Ga$_{4}$Co$_{5}$Fe (space group #123)
functional: PET-OMat-S (machine-learned potential)
minimum optical phonon frequency ω$_{min}$ at the Γ point (imaginary modes negative): 76.44 1/cm

CuRuCaSi$_{2}$, (100) slab, ~8 Å thick, outermost Ca replaced by Mg
functional: HSE
N(E) within ~0.2 eV of E$_{F}$: 0.490 states/eV per atom

ordered Rh$_{5}$Si$_{0.5}$Ge$_{2.5}$ (space group #6)
functional: HSE
N(E) within ~0.4 eV of E$_{F}$: 0.377 states/eV per atom
ΔE$_{mix}$ vs. Pbam Rh$_{5}$Si$_{3}$ and Pbam Rh$_{5}$Ge$_{3}$: 6.457 meV per atom

Cd$_{4}$PbS$_{3}$Se$_{2}$ (space group #12), Mn dopant on a Cd site (next to 3 S and 3 Se), substituted fraction x = 1/12
functional: PET-OMat-S (machine-learned potential)
substitutional energy: 0.2 eV